Computed values

Calculations on BiMn₂O₆Sr in Cm, monoclinic with r2SCAN+U yield a log moment slope with log volume of 0.47 and a hydrostatic bulk modulus of 141 GPa.
With DFT-r2SCAN, we obtain for Al₂Au₈Mn in P1̄, triclinic a log moment slope with log volume of 0.18 and a hydrostatic bulk modulus of 122 GPa.
With DFT-r2SCAN, we obtain for Al₂NiPt₆ in Fmmm, orthorhombic a log moment slope with log volume of 3.21 and a hydrostatic bulk modulus of 232 GPa.
Calculations on AgPtO3 in Fd-3m with DFT-r2SCAN yield a log moment slope with log volume of -0.01 and a hydrostatic bulk modulus of 147 GPa.
Calculations on Ti2Co6C in Fm-3m with DFT-r2SCAN yield a log moment slope with log volume of 1.88 and a hydrostatic bulk modulus of 243 GPa.
Calculations on ScCoGa in P-62m with DFT-r2SCAN yield a log moment slope with log volume of 2.44 and a hydrostatic bulk modulus of 107 GPa.
With DFT-r2SCAN, we obtain for GdMg in P4/mmm, tetragonal a log moment slope with log volume of 0.09 and a hydrostatic bulk modulus of 40.6 GPa.
With DFT-r2SCAN, we obtain for Ca₂GaPt in P2₁/m, monoclinic a log moment slope with log volume of 0.63 and a hydrostatic bulk modulus of 49.1 GPa.